Relaxed structures from a DFT study of N on S's site at the S core of the 30° Shockley partial in ZnS (F-43m)

They can include metastable forms and reference structures, such as a clean host or a free molecule. Learned potentials proposed many of the starting structures, and made any amorphous part.

The defect in the dipole's cell (NS287Zn288, net moment 1 μB), relaxed in r2SCAN:
576
Lattice="20.4859 -18.6917 0.9476 19.2474 18.6917 -1.1336 0 0 15.2456" pbc="T T T"
Zn 12.669 9.673 -0.465
Zn 25.907 9.766 -0.522
S 12.693 12.033 -0.464
S 25.9 12.073 -0.484
S 21.551 5.832 -0.365
Zn 17.095 6.563 -0.366
Zn 23.731 6.639 -0.423
S 17.096 8.909 -0.401
S 23.715 8.957 -0.441
Zn 19.298 9.701 -0.395
S 19.317 12.039 -0.377
Zn 14.914 12.794 -0.391
Zn 21.523 12.84 -0.404
Zn 21.606 3.505 -0.279
S 21.562 15.172 -0.342
Zn 17.187 15.933 -0.305
S 17.465 -0.415 -0.053
S 24.024 -0.401 -0.074
Zn 19.616 0.38 -0.082
Zn 26.151 0.443 -0.106
Zn 12.989 0.284 -0.016
S 22.002 -3.501 0.097
Zn 17.515 -2.747 0.127
Zn 24.192 -2.74 0.115
S 15.354 -3.524 0.247
S 28.751 -3.443 0.219
Zn 15.424 -5.828 0.264
Zn 28.736 -5.83 0.305
S 13.255 -6.626 0.428
Zn 30.991 -2.778 0.538
Zn 8.865 -5.846 0.579
S 35.447 -3.549 0.624
S 8.889 -3.549 0.653
Zn 4.53 -2.716 0.741
Zn 11.204 -2.965 0.752
S 11.03 -0.633 0.753
S 4.593 -0.378 0.849
S 31.181 -0.4 0.808
S 37.777 -0.415 0.752
Zn 8.981 0.351 0.838
Zn 35.61 0.384 0.8
Zn 2.428 0.408 0.908
S 35.745 2.712 0.983
Zn 4.827 3.519 1.082
Zn 31.469 3.607 1.114
S 9.294 2.685 1.157
S 31.445 5.898 1.184
Zn 7.113 6.602 1.235
Zn 29.255 0.629 1.317
S 29.254 2.873 1.348
Zn 11.56 3.353 1.429
S 11.553 5.744 1.397
Zn 27.026 6.706 1.356
S 13.774 8.893 1.447
S 27.029 9.007 1.369
Zn 24.817 12.863 1.431
S 18.233 5.807 1.545
S 24.857 5.864 1.479
Zn 13.76 6.531 1.485
Zn 20.423 6.6 1.538
S 20.41 8.932 1.509
Zn 15.982 9.673 1.501
Zn 22.606 9.734 1.469
S 16.009 12.022 1.515
S 22.612 12.059 1.494
Zn 18.22 12.811 1.531
S 16.103 2.67 1.596
S 22.736 2.72 1.635
Zn 18.282 3.467 1.628
Zn 24.884 3.55 1.556
S 18.267 15.152 1.595
Zn 20.483 15.956 1.573
S 20.739 -0.401 1.839
S 27.325 -0.383 1.829
Zn 16.314 0.322 1.834
Zn 22.896 0.396 1.817
S 14.198 -0.506 1.888
S 23.082 -15.946 2.019
S 18.683 -3.511 2.023
S 25.354 -3.486 2.04
Zn 20.858 -2.734 1.993
Zn 18.708 -15.172 2.056
S 18.76 -12.843 2.13
S 25.371 -12.827 2.106
Zn 20.967 -12.051 2.097
S 20.983 -9.716 2.123
Zn 23.187 -8.942 2.122
S 23.183 -6.598 2.093
Zn 18.732 -5.837 2.102
Zn 25.385 -5.84 2.126
Zn 13.948 -2.894 2.133
Zn 27.562 -2.752 2.086
Zn 14.408 -12.032 2.217
S 27.619 -9.729 2.184
Zn 16.58 -8.93 2.177
S 16.553 -6.619 2.169
S 29.85 -6.611 2.228
S 14.39 -9.73 2.264
Zn 29.836 -8.984 2.275
Zn 12.183 -5.563 2.312
N 12.166 -3.644 2.296
Zn 9.993 -8.884 2.397
S 10.004 -6.592 2.448
Zn 32.076 -5.888 2.385
S 32.114 -3.523 2.447
Zn 34.357 -2.775 2.533
S 5.589 -3.51 2.635
Zn 7.816 -2.735 2.562
S 7.82 -0.399 2.707
S 34.487 -0.425 2.696
Zn 32.357 0.428 2.736
Zn 38.882 0.391 2.668
S 1.321 -0.394 2.805
Zn 5.691 0.409 2.773
Zn 34.697 3.529 2.9
S 5.924 2.746 2.986
S 32.482 2.736 3.003
Zn 8.19 3.444 3.068
S 8.215 5.811 3.143
Zn 30.349 6.691 3.104
S 28.142 5.929 3.25
S 10.454 8.913 3.244
Zn 28.116 3.645 3.266
Zn 10.445 6.54 3.285
Zn 12.668 9.671 3.345
Zn 25.909 9.77 3.281
S 12.693 12.032 3.347
S 25.905 12.077 3.323
S 12.758 2.648 3.378
S 14.905 5.791 3.403
S 21.552 5.832 3.445
Zn 17.104 6.571 3.443
Zn 23.732 6.64 3.386
S 17.099 8.915 3.41
S 23.717 8.958 3.368
Zn 19.301 9.704 3.415
S 19.316 12.041 3.434
Zn 14.913 12.793 3.42
Zn 21.522 12.84 3.406
S 19.435 2.71 3.548
S 26.006 2.748 3.467
Zn 14.952 3.439 3.474
Zn 21.606 3.505 3.531
S 21.558 15.171 3.47
Zn 17.186 15.933 3.508
S 24.025 -0.4 3.741
Zn 13.073 0.321 3.736
Zn 19.609 0.381 3.729
Zn 26.151 0.443 3.707
S 11.023 -0.646 3.787
S 17.453 -0.41 3.76
Zn 21.994 -15.166 3.928
S 22.002 -3.5 3.911
Zn 11.25 -2.973 3.883
Zn 17.513 -2.742 3.903
Zn 24.192 -2.739 3.928
S 19.779 -15.966 3.956
S 22.058 -12.829 3.999
Zn 24.273 -12.053 4.012
Zn 17.678 -12.049 4.044
S 24.3 -9.707 4.031
Zn 19.875 -8.94 4.032
S 19.86 -6.61 4.01
S 26.523 -6.588 4.043
Zn 22.051 -5.838 3.993
S 15.352 -3.527 3.983
S 28.751 -3.444 4.03
S 15.475 -12.846 4.114
S 17.679 -9.726 4.078
Zn 26.513 -8.949 4.08
Zn 15.423 -5.833 4.082
Zn 28.736 -5.831 4.116
Zn 13.279 -8.916 4.164
S 13.248 -6.626 4.165
S 11.079 -9.705 4.286
Zn 8.869 -5.831 4.344
Zn 30.991 -2.778 4.35
S 8.927 -3.537 4.41
S 35.446 -3.549 4.436
Zn 4.524 -2.718 4.551
S 31.181 -0.4 4.619
S 37.777 -0.415 4.568
Zn 9.097 0.297 4.626
Zn 35.609 0.383 4.614
S 4.576 -0.381 4.662
Zn 2.417 0.411 4.722
S 35.745 2.711 4.796
Zn 4.827 3.52 4.891
Zn 31.469 3.61 4.925
S 9.33 2.654 4.97
S 31.444 5.901 4.995
Zn 7.114 6.601 5.038
Zn 29.256 0.631 5.129
S 29.254 2.875 5.159
Zn 11.578 3.365 5.24
S 11.558 5.753 5.207
Zn 27.02 6.694 5.166
S 27.013 8.994 5.18
Zn 24.823 12.871 5.234
S 24.851 5.859 5.29
Zn 13.765 6.538 5.296
Zn 20.43 6.607 5.349
S 13.776 8.899 5.258
S 20.415 8.939 5.32
Zn 15.985 9.677 5.312
Zn 22.611 9.739 5.278
S 16.011 12.025 5.326
S 22.618 12.065 5.303
Zn 18.222 12.813 5.343
S 16.116 2.703 5.409
S 22.732 2.718 5.447
Zn 18.299 3.482 5.44
Zn 24.881 3.545 5.367
S 18.24 5.82 5.357
S 18.269 15.153 5.408
Zn 20.485 15.957 5.387
S 27.326 -0.383 5.641
Zn 16.317 0.368 5.64
Zn 22.889 0.394 5.63
S 14.171 -0.417 5.698
S 20.729 -0.4 5.653
S 23.081 -15.945 5.829
S 18.667 -3.504 5.825
Zn 20.849 -2.734 5.801
Zn 18.707 -15.172 5.869
S 18.76 -12.843 5.942
S 25.37 -12.826 5.916
Zn 20.967 -12.051 5.91
S 20.984 -9.716 5.935
Zn 23.187 -8.941 5.934
S 23.184 -6.598 5.905
Zn 18.733 -5.83 5.912
Zn 25.386 -5.84 5.937
S 25.355 -3.485 5.852
Zn 14.257 -2.753 5.89
Zn 27.563 -2.752 5.898
Zn 14.405 -12.019 6.027
S 27.619 -9.73 5.992
Zn 16.576 -8.931 5.988
S 16.55 -6.616 5.983
S 29.85 -6.611 6.038
S 12.113 -3.578 6.028
S 14.379 -9.713 6.069
Zn 29.837 -8.984 6.084
Zn 12.176 -5.862 6.09
Zn 9.972 -8.922 6.202
S 9.958 -6.627 6.249
Zn 32.077 -5.888 6.196
S 32.115 -3.523 6.258
Zn 34.358 -2.774 6.345
Zn 7.852 -2.715 6.317
S 5.615 -3.502 6.431
S 7.856 -0.389 6.48
S 34.486 -0.425 6.509
Zn 32.357 0.429 6.548
Zn 38.886 0.391 6.484
S 1.325 -0.394 6.625
Zn 5.717 0.405 6.554
Zn 34.696 3.532 6.711
S 5.933 2.745 6.789
S 32.482 2.738 6.814
Zn 8.198 3.447 6.856
S 8.218 5.814 6.945
Zn 30.348 6.689 6.916
Zn 28.116 3.644 7.077
S 28.141 5.929 7.062
Zn 10.446 6.547 7.093
S 10.455 8.919 7.055
Zn 25.904 9.767 7.094
S 25.899 12.076 7.133
S 12.764 2.677 7.196
S 14.909 5.805 7.216
Zn 23.731 6.639 7.199
S 17.103 8.922 7.221
S 23.714 8.958 7.18
Zn 12.67 9.675 7.157
Zn 19.305 9.709 7.226
S 12.694 12.035 7.159
S 19.322 12.046 7.245
Zn 14.915 12.795 7.232
Zn 21.529 12.844 7.216
S 26.006 2.747 7.278
Zn 14.957 3.457 7.291
Zn 21.607 3.506 7.344
S 21.552 5.833 7.258
Zn 17.11 6.579 7.255
S 21.574 15.177 7.278
Zn 17.189 15.934 7.321
S 19.435 2.713 7.363
Zn 19.597 0.383 7.542
Zn 26.15 0.443 7.518
S 10.966 -0.538 7.595
S 17.431 -0.399 7.574
S 24.023 -0.401 7.551
Zn 13.019 0.35 7.584
Zn 21.995 -15.167 7.74
S 21.998 -3.5 7.719
Zn 17.545 -2.73 7.729
Zn 24.189 -2.74 7.738
S 19.78 -15.965 7.768
S 22.06 -12.829 7.811
Zn 24.274 -12.053 7.822
S 24.301 -9.707 7.842
Zn 19.875 -8.939 7.842
S 19.858 -6.608 7.819
Zn 22.051 -5.838 7.804
S 15.372 -3.508 7.823
S 28.751 -3.444 7.841
S 15.473 -12.841 7.922
Zn 17.678 -12.048 7.855
S 17.678 -9.725 7.888
Zn 26.514 -8.948 7.888
S 26.524 -6.588 7.853
Zn 15.431 -5.826 7.887
Zn 28.737 -5.831 7.927
Zn 13.282 -8.929 7.991
S 13.25 -6.625 8.018
Zn 11.045 -2.757 7.973
S 11.077 -9.704 8.099
Zn 8.863 -5.846 8.165
S 8.848 -3.545 8.236
S 35.448 -3.547 8.248
Zn 30.991 -2.778 8.161
Zn 4.545 -2.713 8.35
S 31.181 -0.4 8.431
S 37.778 -0.414 8.382
Zn 9.085 0.362 8.436
Zn 35.61 0.385 8.426
S 4.616 -0.375 8.468
Zn 2.446 0.407 8.532
S 35.745 2.714 8.606
Zn 4.834 3.518 8.694
Zn 31.468 3.609 8.737
S 9.312 2.702 8.787
S 31.444 5.901 8.807
Zn 7.115 6.607 8.84
Zn 29.255 0.63 8.94
S 29.254 2.874 8.97
Zn 11.568 3.387 9.049
S 11.557 5.769 9.02
Zn 27.02 6.696 8.979
S 27.013 8.996 8.992
S 24.852 5.86 9.102
Zn 13.767 6.544 9.11
S 13.778 8.905 9.071
S 20.414 8.939 9.132
Zn 15.987 9.68 9.124
Zn 22.61 9.74 9.091
S 16.014 12.028 9.138
S 22.618 12.066 9.116
Zn 24.823 12.871 9.051
S 16.11 2.704 9.225
Zn 24.882 3.546 9.179
S 18.238 5.82 9.17
Zn 20.429 6.607 9.162
Zn 18.226 12.815 9.155
S 18.278 15.156 9.218
Zn 20.497 15.958 9.196
S 22.732 2.719 9.259
Zn 18.296 3.482 9.255
Zn 22.888 0.395 9.439
S 14.14 -0.408 9.53
S 20.727 -0.4 9.459
S 27.325 -0.384 9.451
Zn 16.299 0.371 9.469
S 23.088 -15.947 9.638
S 18.677 -3.504 9.644
Zn 20.858 -2.733 9.616
Zn 18.708 -15.173 9.681
S 25.374 -12.828 9.725
Zn 20.967 -12.051 9.721
S 20.984 -9.716 9.746
Zn 23.188 -8.942 9.745
S 23.184 -6.598 9.716
Zn 18.736 -5.832 9.724
Zn 25.386 -5.841 9.748
S 25.353 -3.486 9.662
Zn 27.562 -2.752 9.709
Zn 14.246 -2.731 9.731
S 18.761 -12.843 9.753
Zn 14.407 -12.026 9.841
S 27.62 -9.725 9.8
Zn 16.579 -8.93 9.8
S 16.549 -6.612 9.79
S 29.851 -6.609 9.85
S 14.384 -9.719 9.887
Zn 29.838 -8.982 9.896
Zn 12.147 -5.825 9.933
S 12.083 -3.523 9.935
Zn 9.973 -8.923 10.018
Zn 32.078 -5.887 10.008
S 9.95 -6.622 10.068
S 32.115 -3.522 10.07
Zn 34.358 -2.774 10.156
Zn 7.826 -2.715 10.168
S 5.603 -3.499 10.252
S 7.902 -0.383 10.299
S 34.486 -0.425 10.319
Zn 38.895 0.39 10.293
S 1.338 -0.393 10.431
Zn 5.744 0.408 10.374
Zn 32.356 0.43 10.359
Zn 34.696 3.532 10.523
S 5.931 2.748 10.601
S 32.482 2.738 10.626
Zn 8.18 3.487 10.669
Zn 30.348 6.689 10.729
S 8.213 5.842 10.757
Zn 28.116 3.644 10.889
S 28.141 5.928 10.873
Zn 10.447 6.552 10.911
S 10.456 8.924 10.869
Zn 25.904 9.767 10.91
S 25.898 12.077 10.949
S 12.742 2.668 11
S 14.904 5.797 11.029
Zn 23.73 6.639 11.011
S 17.101 8.918 11.033
S 23.713 8.958 10.992
Zn 12.671 9.676 10.97
Zn 19.303 9.707 11.039
S 12.695 12.036 10.971
Zn 14.916 12.796 11.043
Zn 21.529 12.844 11.03
S 26.006 2.747 11.089
Zn 14.943 3.445 11.107
S 21.551 5.833 11.07
Zn 17.104 6.574 11.068
S 19.322 12.045 11.057
S 21.576 15.177 11.094
Zn 17.19 15.934 11.129
S 19.434 2.712 11.175
Zn 21.606 3.505 11.156
Zn 26.15 0.442 11.328
S 17.436 -0.403 11.381
S 24.023 -0.402 11.36
Zn 12.975 0.341 11.402
Zn 19.599 0.382 11.351
Zn 22.001 -15.169 11.549
S 21.999 -3.5 11.534
Zn 17.543 -2.733 11.548
S 19.785 -15.966 11.578
S 22.062 -12.831 11.621
Zn 24.277 -12.055 11.632
S 19.859 -6.608 11.63
Zn 22.052 -5.838 11.616
S 15.371 -3.513 11.639
Zn 24.19 -2.741 11.55
S 15.474 -12.842 11.736
Zn 17.678 -12.048 11.666
S 17.678 -9.725 11.699
S 24.302 -9.708 11.653
Zn 19.876 -8.939 11.654
Zn 26.515 -8.949 11.7
S 26.524 -6.588 11.664
Zn 15.432 -5.83 11.703
Zn 28.737 -5.83 11.738
S 28.751 -3.443 11.652
Zn 13.282 -8.929 11.805
S 13.25 -6.626 11.825
S 11.077 -9.704 11.911
Zn 11.043 -2.758 11.931
Zn 8.863 -5.848 11.999
Zn 30.991 -2.778 11.972
S 8.845 -3.544 12.066
S 35.449 -3.547 12.059
Zn 4.546 -2.712 12.181
S 11.054 -0.52 12.177
S 31.18 -0.4 12.242
S 37.779 -0.415 12.188
Zn 9.016 0.396 12.238
Zn 35.612 0.384 12.235
S 4.627 -0.373 12.28
Zn 2.453 0.406 12.342
S 35.747 2.712 12.416
Zn 4.832 3.517 12.51
Zn 31.469 3.61 12.549
S 9.283 2.723 12.59
S 31.444 5.902 12.62
Zn 7.112 6.61 12.661
Zn 29.255 0.631 12.751
S 29.254 2.875 12.782
S 11.553 5.754 12.834
Zn 27.02 6.694 12.791
S 27.012 8.993 12.804
Zn 11.551 3.363 12.864
S 24.851 5.858 12.913
Zn 13.761 6.535 12.924
S 13.776 8.897 12.883
S 20.413 8.937 12.944
Zn 15.984 9.675 12.936
Zn 22.61 9.739 12.905
S 16.012 12.024 12.949
S 22.619 12.066 12.929
Zn 24.824 12.873 12.869
S 16.107 2.693 13.035
Zn 24.882 3.545 12.99
S 18.236 5.816 12.981
Zn 20.426 6.605 12.974
Zn 18.223 12.812 12.966
S 18.272 15.153 13.029
Zn 20.488 15.957 13.006
S 22.733 2.717 13.07
Zn 18.289 3.478 13.067
Zn 22.892 0.394 13.249
S 20.733 -0.402 13.267
S 27.325 -0.383 13.263
Zn 16.32 0.357 13.292
Zn 20.851 -2.735 13.429
S 14.183 -0.432 13.354
S 23.088 -15.948 13.451
Zn 18.71 -15.173 13.49
S 25.373 -12.828 13.538
Zn 20.969 -12.052 13.531
S 23.184 -6.599 13.527
Zn 18.734 -5.833 13.536
S 18.669 -3.506 13.463
S 25.355 -3.486 13.474
Zn 27.563 -2.752 13.52
S 18.762 -12.844 13.563
S 20.985 -9.717 13.556
S 27.619 -9.723 13.615
Zn 16.576 -8.932 13.612
Zn 23.189 -8.942 13.556
S 16.551 -6.617 13.6
Zn 25.386 -5.842 13.56
Zn 14.257 -2.758 13.578
Zn 14.405 -12.02 13.653
S 14.38 -9.714 13.703
Zn 29.837 -8.981 13.709
S 29.851 -6.608 13.662
Zn 9.973 -8.924 13.835
Zn 12.175 -5.86 13.775
Zn 32.077 -5.886 13.819
S 12.112 -3.578 13.837
S 9.956 -6.628 13.887
S 32.115 -3.522 13.881
Zn 34.358 -2.774 13.966
Zn 7.856 -2.714 14.019
S 5.617 -3.497 14.075
S 7.877 -0.38 14.135
S 34.486 -0.425 14.129
Zn 38.891 0.391 14.101
S 1.332 -0.393 14.236
Zn 5.724 0.406 14.21
Zn 32.356 0.429 14.17
Zn 34.697 3.529 14.332
S 5.923 2.747 14.42
S 32.482 2.736 14.436
Zn 8.175 3.477 14.496
Zn 30.349 6.692 14.542
S 8.211 5.834 14.576
Zn 28.116 3.646 14.701
S 28.142 5.93 14.685
Zn 10.445 6.545 14.722
S 10.454 8.918 14.68
S 12.727 2.62 14.812
S 14.896 5.775 14.84
S 26.007 2.748 14.901
Zn 14.927 3.417 14.917
S 19.436 2.709 14.984
S 19.783 -15.966 15.389
Zn 21.998 -15.168 15.361
S 22.061 -12.83 15.433
Zn 24.276 -12.055 15.445
S 19.859 -6.61 15.441
Zn 22.051 -5.839 15.427
S 15.475 -12.846 15.544
Zn 17.679 -12.049 15.477
S 17.68 -9.727 15.509
S 24.301 -9.708 15.465
Zn 19.876 -8.94 15.463
Zn 26.514 -8.949 15.515
S 26.523 -6.588 15.477
Zn 13.281 -8.915 15.63
S 11.08 -9.704 15.724
